Computed values

| Crystal | Symmetry | Method | Ratio of coherences' conductivity κ_C to total lattice thermal conductivity at 300 K (Boltzmann equation, HSE06) [%] | max-to-min anisotropy ratio of the phonon thermal conductivity at 300 K from HSE06 BTE calculations | HSE06-BTE phonon thermal conductivity at 300 K, minimised over all directions [W m⁻¹ K⁻¹] | Mean relative phonon linewidth at 300 K (BTE, HSE06) [%] | κ_l,avg (HSE06, T = 300 K) [W m⁻¹ K⁻¹] |
|---|---|---|---|---|---|---|---|
| Cd₂ZnSe₂S | Cmc2₁ | Boltzmann equation in the hybrid HSE06 | 1.54 | 1.09 | 5.89 | 1.87 | 6.21 |